Q: What does HSE06@PBE give for Al$_4$F$_3$N$_3$ [C2]?
A: The calculated energy band gap is 4.28 eV.